Computed values

* gas-phase dissociative electron attachment e⁻ + Si(iBu)F3 → Si(iBu)F2 + F⁻: ωB97M-V//ωB97X-D3(BJ) (remark: not checked against measurements) thermochemical threshold energy at 0 K 3.74 eV
* clean Ru(0001) surface, reaction [C2H5S]* + HfCl4 → Cl* + [C2H5S]HfCl3 at a full inhibitor layer of ethanethiol (bound by EtSH → C2H5S* + ½ H2; 6.3 per nm²), lateral cell area: 1.57 nm²: rev-vdW-DF2//r2SCAN+rVV10 (remark: not checked against measurements; from a constrained structure, not a true saddle) transition-state energy (relative to the separated reactants) 1.55 eV, activation barrier (from the adsorbed state) 1.83 eV
* amorphous indium gallium oxide with an atomic In:Ga ratio of 3:1, O atom (bonded to 2 In and 1 Ga; 3.37 Å from the defect) at an O vacancy holding one H (charge -1; as H on metal; the missing O was bonded to 1 In and 2 Ga; nearest metals Ga at 1.7 Å, Ga at 1.9 Å, In at 2.0 Å, In at 3.2 Å and Ga at 3.2 Å): HSE06 on r2SCAN geometries (remark: such values missed their lab check; a learned potential made the glass; it may ionize in a larger cell; metals trap two of the electrons, and in HSE06 such forms are almost never as stable as charge +1) quadrupole coupling C_Q of ¹⁷O 4.07 MHz
* (0001) LaF3, reaction La* + N2H4(g) → La(N2H4)* at a top La atom (originally bonded to 9 F), lateral cell area of 1.33 nm²: HSE06-D3(BJ)//r2SCAN+rVV10 (remark: not checked against measurements) reaction energy of the ligand's uptake -1.07 eV
* a free-standing (001) film of 6 cation layers cut from polar orthorhombic (Pca21) HfO2, polar axis c, bare, faces named by its polarization as cut: r2SCAN on r2SCAN+rVV10 geometries (remark: not checked against measurements) energy of the crystal that it was cut from relative to the bulk monoclinic (P21/c) phase 61.7 meV per cation
* gaseous Ca(O2CH), name: (formato)calcium: ωB97M-V//ωB97X-D3(BJ) Ca 4s share of the extra electron's orbital in the relaxed anion 82 %, share of the extra electron's orbital in the relaxed anion that lies outside the free atoms' occupied shells 14 %, root-mean-square radius of the extra electron's orbital in the relaxed anion 2.9 Å
* NiSi (Pnma, #62), interstitial H (H_i) diffusion: PBEsol on rescaled r2SCAN geometries (remark: not checked against measurements) migration barrier for diffusion along [010] (without zero-point energy) 0.36 eV, migration barrier for diffusion along [010] (with zero-point energy from r2SCAN) 0.37 eV
* amorphous multicomponent oxide with In, Ga and Zn cations in a mole ratio of 2:1:1, O atom (bonded to 2 In and 1 Ga at 1.88 to 2.20 Å), melt-quench model no. 2, without defects: LAK on r2SCAN geometries (remark: such values missed their lab check; a learned potential made the glass) quadrupole coupling C_Q of ¹⁷O 4.92 MHz
* amorphous InGaZnO4 of low density (5.53 g/cm³), In atom (bonded to 6 O; 2.84 Å from the defect) at interstitial H (charge -1; as a hydroxyl; nearest metals Zn at 2.4 Å, Zn at 2.6 Å, In at 2.8 Å, Zn at 3.2 Å and In at 3.3 Å): DFT-r2SCAN (remark: such values missed their lab check, which had only other elements; a learned potential made the glass; metals trap two of the electrons, and in HSE06 such forms are almost never as stable as charge +1; the sign means little, as η is near 1) quadrupole coupling C_Q of ¹¹⁵In 162 MHz, field-gradient asymmetry η 0.93
* SiC (P6_3mc, #186), struck Si lattice atom, 4H, one of the inequivalent sites, 4 bonds to C, 192-atom cell, T = 0 K, recoil ~3° off [10-10], 17° off the vector to a bonded neighbor, impact parameter b = 0.5 Å for C lying 1.8 Å ahead: r2SCAN molecular dynamics (remark: not checked against measurements; from the kinematics of one head-on collision with a free atom) minimum H ion energy to give the threshold recoil (for any lasting damage) 177 eV, minimum He ion energy to give the threshold recoil (for any lasting damage) 54.3 eV, minimum B ion energy to give the threshold recoil (for any lasting damage) 29.5 eV, minimum F ion energy to give the threshold recoil (for any lasting damage) 24.6 eV, minimum Ar ion energy to give the threshold recoil (for any lasting damage) 24.4 eV, minimum As ion energy to give the threshold recoil (for any lasting damage) 29.9 eV
* CoSi2 (Fm-3m, #225), C1 fluorite lattice, fully relaxed shear along [-1-12] on the (111) plane: DFT-r2SCAN lowest phonon frequency (over a small supercell's wavevectors without the translations, negative if imaginary, at 7% shear strain) 2.53 THz, lowest phonon frequency (over a small supercell's wavevectors without the translations, negative if imaginary, at 10.5% shear strain) 0.54 THz
* β-Si3N4(0001) with NH2 and NH coverages of 6.0 and 6.0 nm⁻², band of the C-H stretch of CH bonded to two C and Hf (5 modes per cell) at the reacting site after the step N-H* + HfCp(NMe2)3 → N-Hf(C5H5)(NMe2)2* + HNMe2, lateral cell size 1.5 nm²: DFT-PBEsol (remark: not checked against measurements; the product may have lower forms; rough, from few k-points) infrared intensity (per cell, summed over both in-plane directions) 5.9 km/mol
* aqueous-phase reaction of H3PO4 with SiH(OSiH3)2–OSiH3 (hydrogen silsesquioxane cluster model) that breaks the Si–O bond, microsolvated by 3 extra waters, 1 mol/L etchant, associative route: PBE0-D3(BJ)/SMD//B3LYP-D4 (remark: this method missed its lab check; in ωB97M-V/SMD it lies below a neighboring minimum, so is no barrier from that side) Gibbs energy of the second transition state relative to the separated reactants (Si-O breaks and H transfer, 25 °C) 65.6 kJ/mol
* V_O–N complex near the a-SiO2/a-InGaZnO4 interface, z = 0.7 Å into amorphous InGaZnO4, with z = 0 at interface 2: DFT-HSE06 (remark: one site in one model) net spin moment (charge state +1) 0.00 μB, length of the N atom's shortest bond, to O (charge state +1) 1.475 Å, intrinsic atomic orbital (IAO) charge of the N atom (charge state +1) -0.75 e
* HBr adsorbed on amorphous Al2O3 with 7.2 OH per nm², coverage 0.90 per nm², intact: rev-vdW-DF2//r2SCAN+rVV10 (remark: not checked against measurements; one small patch, and a learned potential made the glass; the surface is metastable, as it has a lower form; at best metastable, as a reacted form is lower in r2SCAN+rVV10) adsorption energy (negative if bound) -0.47 eV
* AlH(Me-amd) adsorbed on Cu(111), Me-amd: N,N'-dimethylacetamidinate: RPBE//rev-vdW-DF2 (remark: the same calculation in rev-vdW-DF2 missed its lab check) formation energy (against Al(s), CH4(g), NH3(g) and H2(g)) 4.21 eV
* SiO2 (P3_121, #152), low-quartz structure, uniaxial strain ⊥ (11-20), laterally clamped: DFT-r2SCAN lowest phonon frequency (over a small supercell's wavevectors without the translations, negative if imaginary, at 30% tensile strain) 2.77 THz
* dimerized Ge(100) (2×1) fully covered by OH/H pairs, one per dimer, with the OH groups in line along one side of the row, Hf atom (in C6H18HfN3; bonded to 3 N, and to O of the surface) of the adsorbed product of the step O-H* + Hf(NMe2)4 → O-Hf(NMe2)3* + HNMe2, adsorbate coverage of 0.78 per nm²: HSE06 ΔSCF on r2SCAN+rVV10 geometries (remark: not checked against measurements; the product may have lower forms; less sure for a transition metal in a compound) core-level Hf 4f7/2 binding-energy shift (relative to Hf bonded to 4 N in gaseous Hf(NMe2)4) -0.30 eV
* free-standing wurtzite (P6_3mc) AlN(0001) slab with 6 cation layers, (2×2) cell, Cl⁻(ads) on the + face, H⁺(ads) on the − face, 4 of each per 33 Å²: PBEsol on r2SCAN+rVV10 geometries (remark: not checked against measurements; unsure, as the film's gap is nearly or fully closed in r2SCAN+rVV10; sensitive to the arrangement of H) vacuum level at the polarization's positive face minus that at its negative face 4.70 eV
* bare rutile SnO2(110), ordered monolayer of the thiol C12H26S (R-SH → RS* + H*, R = dodecyl, H* on a surface anion), 2.33 molecules per nm², 1 per cell: BEEF-vdW on rev-vdW-DF2 geometries (remark: this kind of calculation missed its lab check; sensitive to the slab's thickness; such changes were mostly too negative) change in work function on coating (the step in the vacuum level, with no band bending) -1.10 eV
* W5Si3 (I4/mcm, #140), Si randomly substituted for W, c = 6.2/100 per lattice site, or 10% relative to W sites only: DFT-PBEsol density 13.6 g/cm³, volume change from the perfect crystal with as many sites (uncertain by 0.5 points or more) 0.1 %
* gas-phase reaction TiCl3(OSiH3) → TiCl2(OSiH3) + Cl: a collision-limit estimate on ωB97M-V//PBE0-D3(BJ) (remark: not checked against measurements) log10 of an upper bound on the high-pressure rate constant in s⁻¹ (200 °C) -22.3, log10 of an upper bound on the high-pressure rate constant in s⁻¹ (300 °C) -15.3, log10 of an upper bound on the high-pressure rate constant in s⁻¹ (400 °C) -10.4
* oxygen vacancy in amorphous In–Ga–O (In:Ga = 1:5), average over 9 sites, each O site surrounded by 1 In + 2 Ga: DFT-HSE06 (remark: a learned potential made the glass; probably too shallow; leaves out levels buried in the valence band) filled Kohn-Sham defect level relative to the conduction band minimum (charge 0) -2.07 eV
* gas-phase reaction InCl2(OMe) → InCl(OMe) + Cl: ωB97M-V//PBE0-D3(BJ) (remark: not checked against measurements) bond dissociation enthalpy at 298 K 365.6 kJ/mol, Gibbs energy of reaction at 298 K and 1 bar 327 kJ/mol, Gibbs energy of reaction at 500 K and 1 bar 300 kJ/mol, Gibbs energy of reaction at 700 K and 1 bar 272 kJ/mol
* gaseous SiCl2Br, name: bromodichlorosilyl radical: ωB97M-V//ωB97X-D3(BJ) Si 3p share of the orbital emptied by vertical ionization 30 %, Si 3s share of the orbital emptied by vertical ionization 24 %, Cl 3p share of the orbital emptied by vertical ionization 24 %, Br 4p share of the orbital emptied by vertical ionization 16 %, share of the orbital emptied by vertical ionization that lies outside the free atoms' occupied shells 5 %, root-mean-square radius of the orbital emptied by vertical ionization 1.9 Å
* polar Pca2₁ phase of Hf0.5Zr0.5O2 with 6.25 cat.% Ga and 6.25 cat.% Ta, unstressed, one Hf14Zr14Ga2Ta2O64 SQS, uniform polarization inversion, SA-type oxygen displacement across the cation planes, Pbcm structure on the path: DFT (LDA) (remark: not checked against measurements) switching barrier 138.6 meV per formula unit, energy of the reversed state relative to the start, with the dopants left in place 2.8 meV per formula unit, spontaneous polarization (half the charge switched along c) 71.1 μC/cm²
* Al replacing Hf in the Ti3AlC(001)/m-HfO2(001)/Ti3AlC(001) MIM stack, N = 7.5×10¹³ cm⁻², m-HfO2 site coordinated to 7 O, 5.2 Å from the electrode's outermost plane at interface 1: DFT-HSE06 (remark: one site in one model; run without spin) charge state at the electrode's Fermi level -1 e, number of Bader electrons that the electrode gains from the defect -0.10, length of the Al atom's shortest bond, to O 1.85 Å, Bader charge of the Al atom 2.58 e
* interstitial Na atom in Si-rich hydrogenated amorphous silicon nitride (a-SiN:H) containing 13 at.% H, midgap Fermi level: HSE06 on r2SCAN geometries (remark: not checked against measurements; the glass is a bond-switching model) most stable charge state 1 e
* amorphous In-Ga-Zn oxide (In:Ga:Zn = 3:2:1), Ga atom (bonded to 4 O; to 5 O without the defect; 2.13 Å from the defect) at an O vacancy (charge 0; the missing O was bonded to 2 In and 2 Ga; nearest metals In at 2.1 Å, In at 2.1 Å, Ga at 2.1 Å, Ga at 2.4 Å and In at 3.5 Å): DFT-r2SCAN (remark: such values missed their lab check; a learned potential made the glass) quadrupole coupling C_Q of ⁷¹Ga 10.2 MHz, field-gradient asymmetry η 0.50
* the gas-phase dissociation GeCl3(OEt) → GeCl2(OEt) + Cl: ωB97M-V//ωB97X-D3(BJ) (remark: not checked against measurements) bond dissociation energy at 0 K 3.88 eV
* V substituted at the Ta position in non-crystalline Ru50Ta50, averaged over the different sites: RPBE on r2SCAN geometries (remark: not checked against measurements; a learned potential made the glass; only 1 site gave a value; sites were chosen for an easy hop of the host's atom) binding energy to a neighbouring Ta vacancy (positive if they attract) -0.02 eV
* transition state for diffusion of H into the Si-terminated MnP-type RhSi(011) surface, axes b < a < c, 1.3 H atoms/nm², between its most stable site on the surface and that up to 2.15 Å deep: rev-vdW-DF2 height of H above the clean surface's top atoms -1.88 Å, distance from H to the nearest Rh 1.63 Å, distance from H to the nearest Si 1.87 Å, Bader charge of H -0.13 e